crystal & symmetry & system & functional & result \\
\hline
InGaAlP3 & P3m1 & (11-20) surface, 8.0 Å film & HSE06@PBE & computed bandgap 2.09 eV \\
HfZr$_3$N$_4$ & Pm$\bar{3}$m & - & DFT-PBE & DOS near E$_F$ (about ±0.4 eV) 0.317 states/eV per atom \\